First-principles data

Crystal, System, Method, Remark, Isotropic Ga-69 hyperfine coupling of the atom with the most spin (charge state 0) [MHz]
"H_i near the SiO2/Al0.25Ga0.75N interface, both polar faces of Al0.25Ga0.75N", "1.5 Å into the amorphous SiO2 from interface 1, the metal face, (0001), of Al0.25Ga0.75N against SiO2, bonded to 1 O at charge +1, bonded to 1 Ga at charge -1", hybrid DFT (HSE06), "one site in one model; the H stays a proton, with its electrons on the stack's own atoms; this method missed its lab check", 3865.4
an As vacancy near the interface of pseudomorphic Al0.25Ga0.75As on GaAs(001), "7.8 Å into the Al0.25Ga0.75As from interface 2, at a site bonded to 1 Al + 3 Ga", hybrid DFT (HSE06), one site in one model; this method missed its lab check, 1520.5